First-principles data

Li3AgZr2S6 (space group C2/m) was studied in r2SCAN+SOC, where its r2SCAN gap with the coupling equals 0.67 eV.

Y2SiS5 (space group P2_1/c) was studied in r2SCAN+SOC, where its r2SCAN gap with the coupling equals 2.76 eV.

Within r2SCAN+SOC, K2CaP2O7 (space group P2_1/c) is found to have a r2SCAN gap with the coupling of 5.72 eV.

Within r2SCAN+SOC, ZnTe (zinc telluride) (space group P-3m1) is found to have a r2SCAN gap with the coupling of 0.99 eV. Experimentally, ZnTe (cubic, F-43m) has a band gap of 2.25 eV (300 K).